ordered MgS0.25Se0.75 (space group Amm2, orthorhombic); HISS; max. Γ phonon freq. (computed cell): 332.4 cm-1
ordered Mg0.2Cd0.8Se0.2Te0.8 (space group R3m, rhombohedral); PBEsol; lowest zone-center optical phonon frequency (negative if imaginary): 20.54 cm-1
ilmenite-type zinc metasilicate (space group R-3, rhombohedral); r²SCAN; directionally averaged lattice thermal conductivity κL at 300 K: 12.89 W/m·K; lattice thermal conductivity perpendicular to the c axis at 300 K: 14.68 W/m·K; c-axis phonon thermal conductivity κph at T = 300 K: 9.322 W/m·K; κl,avg (300 K, no isotope scattering): 13.22 W/m·K
Ti3MoC2As2 (space group P3m1); r²SCAN; density ρ: 6.509 g/cc; average distance from each atom to its closest neighbor: 2.273 Å; cell parameter a: 3.215 Å; cell parameter along the c axis: 11.78 Å; ⟨d⟩ from the Mo site to its 3 NNs: 2.174 Å
Cs2Li4BiSb (space group Pmm2); SevenNet-0 (machine-learned potential); atomic volume: 32.1 Å^3/atom
CsNa2RhCl6 (space group R-3, rhombohedral), 8 GPa; HSE06; theoretical direct gap Eg,dir: 3.750 eV
Sr2YAuO6 (space group Fm-3m, cubic); optPBE-vdW (remark: without LO-TO splitting); highest optical phonon frequency at Γ: 750 cm-1
NbZrTi2N4 (space group Pmm2, orthorhombic); PBEsol; incompressibility: 293 GPa